Simulation summary

| compound | symmetry | theory | modulus of rigidity (Hill average) [GPa] | Hill-averaged Young's modulus [GPa] | elastic tensor component C11 [GPa] | elastic tensor component C12 [GPa] | elastic tensor component C13 [GPa] | elastic tensor component C33 [GPa] |
|---|---|---|---|---|---|---|---|---|
| LiCsSe | P4/nmm | PET-OMAD-S (machine-learned potential) | 13.79 | 33.77 | 39.43 | 12.18 | 13.70 | 27.70 |